Calculated properties

| formula | space group | functional | remark | heat of formation [eV atom⁻¹] | experiment |
|---|---|---|---|---|---|
| Y3Sc3Al2N8 | R3m | PET-OMAD-S (machine-learned potential) | - | -1.7 | - |
| MnCu2Ga | P4/mmm | r2SCAN | doubtful: it includes the strain energy of another functional's geometry | -0.1 | - |
| Cu3As | Pm-3n | MS-PBEl | - | 0.1 | Cu3As (phase not stated): formation enthalpy = -11.7 kJ/mol (298 K) |
| Ta2Nb2Ru5 | Immm | PBEsol | - | -0.2 | - |
| MgTaAg6 | P4/mmm | r2SCAN | - | 0.3 | - |
| YbCu2 | Fd-3m | r2SCAN | doubtful: two programs disagree under PBEsol | -0.3 | - |
| ScAl3BN5 | Cm | RPA@r²SCAN | - | -1.3 | - |
| HgS | P42/mnm | PET-OMAD-S (machine-learned potential) | - | -0.2 | HgS (phase not stated): formation enthalpy = -58.2 kJ/mol (298 K) |